Sr5Pt2Sn in I4/mcm
functional: HSE06
DOS near E_F (about ±0.4 eV): 0.487 states/eV per atom
shear modulus (VRH average): 16.02 GPa
Hill-averaged Young's modulus: 41.44 GPa
elastic stiffness constant C11: 52.36 GPa
elastic stiffness constant C12: 29.85 GPa
elastic stiffness constant C13: 23.07 GPa

trigonal Rb2LiCrI6(10-10) slab in P-3m1, 13.6 Å film
functional: PBEsol
surface energy γ: 0.07 J m⁻²

monoclinic Y4RhNi(001) slab in C2/c, 5.0 Å film
functional: r2SCAN
mean NN distance: 2.625 Å
separation of the film's two opposite outermost atomic planes: 3.766 Å
separation of the closest pair of atoms: 2.578 Å

TiIn3Al4N8 in P3m1
functional: PET-OMat-S (machine-learned potential)
Debye temperature from elastic constants: 502.6 K